Simulation summary

Q: What does DFT (r2SCAN) give for Pb$_2$Mg$_6$Se$_4$Te$_3$S (Fmm2)?
A: The computed band-gap energy is 1.55 eV.

Q: What does DFT-PBEsol give for GaAl4N5 (I-4) (+2% uniaxial strain along [110]) (remark: without LO-TO splitting)?
A: The highest Γ-point phonon frequency is 713 cm^-1.

Task: estimate the TASK result for CsAlSe$_2$ (C2/c).
Answer: conduction-band effective mass 0.84 m_e

Task: estimate the DFT-PBEsol result for Cu$_3$Al (Pmmn).
Answer: formation energy per atom -0.20 eV per atom
When Cu3Al (phase not stated) is measured, the formation enthalpy is -0.182 eV/atom (298 K).